crystal & space group & system & functional & remark & γ$_{surf}$ [J m⁻²] \\
\hline
AgGaSi$_2$As$_2$P$_2$ & P$\bar{4}$ & (001)-oriented surface & r2SCAN meta-GGA & may be polar & 0.8 \\
Tl$_2$W$_3$Te$_7$I$_6$ & P31m & (11$\bar{2}$2)-oriented surface & r2SCAN+rVV10 & perhaps lowered by a distortion & 0.1 \\
KCu4S3 & P4/mmm & (103) surface & r2SCAN meta-GGA & perhaps lowered by a distortion & 0.3 \\
Li$_2$PdSn & F$\bar{4}$3m & (111)-oriented surface & r2SCAN meta-GGA & - & 0.8 \\
ordered Cu$_{10}$Ge$_{1.5}$Si$_{1.5}$ & R3m & (01$\bar{1}$2)-oriented surface & r2SCAN meta-GGA & - & 1.2 \\
Sr$_2$La$_2$Ge$_2$O$_9$ & P2$_1$/c & (11$\bar{1}$)-oriented surface & r2SCAN meta-GGA & - & 0.9 \\
PtHg$_2$ & P4/mmm & (100)-oriented surface, another cut & DFT (PBEsol) & - & 0.7 \\
CoNi & I4$_1$/amd & (213)-oriented surface & r2SCAN meta-GGA & - & 2.5 \\
ordered W$_{0.25}$Mo$_{0.75}$As$_2$Te$_2$ & P3m1 & (10$\bar{1}$3)-oriented surface & r2SCAN+rVV10 & may be polar & 0.6 \\
Sc$_3$Ni$_2$AuSnSb$_2$ & P3m1 & (10$\bar{1}$2)-oriented surface, no spin & r2SCAN meta-GGA & may be polar & 1.5 \\
hexagonal antiperovskite Ba$_3$BiN & - & (11$\bar{2}$0)-oriented surface & r2SCAN meta-GGA & - & 0.6 \\
MnCoSi$_4$ & C2/m & (011)-oriented surface, no spin & r2SCAN meta-GGA & - & 1.8 \\